G0W0 from HSE06 run on nickel(II) niobate (NiNb2O6) (space group P4_2/mnm, no. 136) finished: least direct gap within one spin by G0W0 from HSE06 = 3.84 eV, splitting of the conduction edge between the spins by G0W0 from HSE06 = 0.00 eV, band gap by G0W0 from HSE06 = 3.81 eV, splitting of the valence edge between the spins by G0W0 from HSE06 = 0.00 eV; vs measured: NiNb2O6 (columbite-type orthorhombic, Pbcn): band gap 2.2 eV
G0W0 from HSE06 run on Ruddlesden–Popper Sr3V2O7 finished: least direct gap within one spin by G0W0 from HSE06 = 2.43 eV, splitting of the conduction edge between the spins by G0W0 from HSE06 = 0.00 eV, band gap by G0W0 from HSE06 = 2.27 eV, splitting of the valence edge between the spins by G0W0 from HSE06 = 0.00 eV